Calculated properties

Crystal & Space group & Case & Functional & Atomic volume [Å³/atom] \\
\hline
La2AsBi & P4/mmm & - & HSE03 & 32.9 \\
rhombohedral BaPb3 & R-3m, no. 166 & +2.25% strain applied along the [0001] axis & PET-MAD-S 1.6 (machine-learned potential) & 34.7 \\